Computed values

CoSiTb (P4/nmm) was studied in r2SCAN meta-GGA, where its real part of the dielectric function at 633 nm equals 3.6 and its imaginary relative permittivity (2nk) at 633 nm equals 16.